Calculated properties

r2SCAN ΔSCF on r2SCAN+rVV10 geometries gives a surface Hf atom (bonded to 6 O, and to F of the adsorbate; 1.0 Å below the adsorbate-free surface's top heavy atom; Hf-O 2.06 to 2.27 Å, Hf-adsorbate F 1.99 Å; one of 2 alike) beside reacted NF3 (split into NO (with O from the slab, on O) and 3 × F (on Hf)) on hydroxylated monoclinic HfO2(001), with 7.6 bridging OH per nm² (coverage 0.95 per nm²) (remark: its lab check passed, but had no case like this; other products may be lower; less sure for a transition metal in a compound) a Hf 4f7/2 CLS relative to the substrate component of 0.49 eV, a Hf 4f7/2 BE shift from the substrate line (initial-state part only) of 0.21 eV and a Hf 4f7/2 XPS shift due to final-state effects, measured from the substrate's own peak of 0.28 eV.